Simulation summary

Within rev-vdW-DF2, ordered MoS0.5SeTe0.5 [No. 6] (remark: doubtful) is found to have an effective mass of electrons of 0.63 m_e.
Within optB86b-vdW, Pb2F2ClBr [P4mm] (+3% uniaxial strain along [100], other dimensions held) is found to have an effective mass of electrons of 0.46 m_e.
Within r2SCAN, Ti3SrBa2O9 [No. 65] (+2.4% [100] uniaxial strain, lateral dimensions fixed) is found to have an effective mass of electrons of 0.64 m_e.
Within PBEsol, Zr2SnHfBa4O12 [No. 123] (remark: doubtful) is found to have an effective mass of electrons of 0.52 m_e.
ordered PbHf0.5Ti0.5O3 [No. 107] (P = 5 GPa) was studied in optB88-vdW (remark: doubtful), where its effective mass of electrons equals 0.86 m_e.
Within PBE, ordered Sc0.25In0.75N [No. 8] (biaxially strained by +2.4% in the (001) plane) is found to have an effective mass of electrons of 0.12 m_e.
Within PBE, Na2AlInSi4O12 [C2] (+2.4% biaxial strain in the (001) plane) is found to have an effective mass of electrons of 0.45 m_e.
Within LDA+SOC, Au3RbSe2 [No. 164] (biaxially strained by +3.6% in the (0001) plane, cell otherwise fixed) is found to have an effective mass of electrons of 0.32 m_e.
Within PBE+D3, rhombohedral CsGeBr3 [R3m] is found to have an effective mass of electrons of 0.19 m_e.
Within LAK, ordered Ge0.1Si0.9 [No. 8] (uniaxial strain ε = -1% along [010]) is found to have an effective mass of electrons of 0.28 m_e.
ordered Sn0.25Ge0.5Si0.25O2 [No. 44] was studied in PW91, where its effective mass of electrons equals 0.25 m_e.
Within GLLB-SC, K2ZrO3 [Pnma] (+6.75% shear strain between [001] and [010]) is found to have an effective mass of electrons of 0.59 m_e.
Al2GaAs3 [No. 44] (P = 1.5 GPa) was studied in PBEsol (remark: doubtful), where its effective mass of electrons equals 0.32 m_e.
Within r2SCAN, Ti2ZrPb3O9 [No. 6] (remark: doubtful) is found to have an effective mass of electrons of 1.06 m_e.
Pb2BiTaO6 [R-3] was studied in r2SCAN, where its effective mass of electrons equals 0.66 m_e.
Within PBE, hexagonal La2O2S [P-3m1] (+1.2% biaxial strain in the (10-10) plane) (remark: doubtful) is found to have an effective mass of electrons of 1.05 m_e.
BaPbZr2O6 [Pmm2] (+3% biaxial strain in the (100) plane, other dimensions held) was studied in PBE (remark: doubtful), where its effective mass of electrons equals 0.74 m_e.
ZrHf2S6 [No. 164] (shear strain of +1.5% between the [11-20] and [1-100] directions) was studied in optB88-vdW (remark: doubtful), where its effective mass of electrons equals 0.61 m_e.
Within LDA, Ga2NCl [No. 187] is found to have an effective mass of electrons of 0.69 m_e.
ordered CdSe0.2Te0.8 [No. 160] was studied in AM05, where its effective mass of electrons equals 0.06 m_e.
TlKI2 [No. 164] was studied in RPBE, where its effective mass of electrons equals 0.44 m_e.
Within PBE, WMgSr2O6 [No. 87] (biaxially strained by -3.6% in the (001) plane) (remark: doubtful) is found to have an effective mass of electrons of 1.35 m_e.
Within PBEsol, CaH12O6Br2 [P321] is found to have an effective mass of electrons of 0.40 m_e.
ordered GeS0.25Te0.25Se0.5 [No. 6] (biaxially strained by -1.5% in the (001) plane, cell otherwise fixed) was studied in PBE, where its effective mass of electrons equals 0.25 m_e.
AlBNAs [No. 187] was studied in RPBE+D3, where its effective mass of electrons equals 0.16 m_e.
Within LDA, ordered Ge0.2Si0.8 [No. 12] (uniaxial strain ε = +3% along [010]) is found to have an effective mass of electrons of 0.30 m_e.
Within PW91, NiMgO2 [No. 166] (biaxially strained by +2.4% in the (0001) plane) is found to have an effective mass of electrons of 1.87 m_e.
Within revPBE+D3(BJ), Ga2AlIn3N6 [No. 157] is found to have an effective mass of electrons of 0.10 m_e.
Within RPBE, ordered Sn0.25Si0.75C [No. 25] is found to have an effective mass of electrons of 0.30 m_e.
ordered Ge0.0625Si0.9375 [No. 38] (biaxially strained by +0.5% in the (010) plane) was studied in GFN1-xTB (tight binding), where its effective mass of electrons equals 0.35 m_e.
Within PBEsol, KAgBr2 [P-3m1] is found to have an effective mass of electrons of 0.29 m_e.
ScLaO3 [No. 167] (P = 4 GPa) was studied in PBE, where its effective mass of electrons equals 1.12 m_e.